[HSE06 on r2SCAN geometries] low-density amorphous structure of InGaZnO4 at 5.53 grams per cubic centimetre, H atom (of a hydroxyl; nearest O at 0.986 and 1.96 Å; its O has Ga at 1.94 Å (which has 4 O), Zn at 2.08 Å (4 O), Zn at 2.11 Å (4 O)) at interstitial H (charge +1; as a hydroxyl; nearest metals Zn at 2.5 Å, Ga at 2.5 Å, Zn at 2.5 Å, Ga at 2.7 Å and Zn at 3.0 Å) (remark: such values missed their lab check, which had only other elements; a learned potential made the glass): ²H C_Q = 0.235 MHz, EFG asymmetry parameter η = 0.01